Q: What does optB88-vdW give for HfZrO (P2/m) (remark: doubtful: it includes the strain energy of another functional's geometry)?
A: The ΔH_mix relative to Zr2O (Pnnm) and Hf2O (Pnnm) is 4.374 meV atom⁻¹.